[DFT-PBEsol] InI, (001) film, about 12 Å thick, with Tl for the outermost In: electron affinity (EA) = 3.6 eV